compound, space group, method, remark, result
triclinic GaNbS5W, "P1, No. 1", r2SCAN+rVV10, -, largest atomic moment 1.07 μB
rhombohedral Cr2MnNiO6, "R3, No. 146", r2SCAN+U, -, largest atomic moment 2.95 μB; magnetisation 0.85 T; lead of parallel spins over the best other order -32 meV per magnetic atom
LaNbF7, P21/c, r2SCAN+rVV10, -, largest atomic moment 0.49 μB; magnetisation 0.10 T
YbSiBr6, P-1, r2SCAN+rVV10, the magnetic order is undecided, largest atomic moment 0.51 μB; magnetisation 0.02 T; size of the spin polarisation at Fermi level 100 %; lead of parallel spins over the best other order 0.0 meV per magnetic atom
trigonal CrCuMgTe3, "P3m1, No. 156", r2SCAN+rVV10, the magnetic order is undecided, largest atomic moment 3.43 μB; magnetisation 0.25 T; size of the spin polarisation at Fermi level 61 %; lead of parallel spins over the best other order 0.0 meV per magnetic atom
cubic Fe3MgNi4Sb4, "P-43m, No. 215", DFT-r2SCAN, -, largest atomic moment 3.32 μB; magnetisation 0.00 T; size of the spin polarisation at Fermi level 0.00 %; lead of parallel spins over the best other order -23 meV per magnetic atom
orthorhombic CoSe2, Pnnm, r2SCAN+rVV10, -, largest atomic moment 1.11 μB; magnetisation 0.23 T; size of the spin polarisation at Fermi level 100 %; lead of parallel spins over the best other order 69.8 meV per magnetic atom
orthorhombic F7FeTc, "C222_1, No. 20", r2SCAN+U+rVV10, -, largest atomic moment 4.06 μB; magnetisation 0.00 T; lead of parallel spins over the best other order -82.5 meV per magnetic atom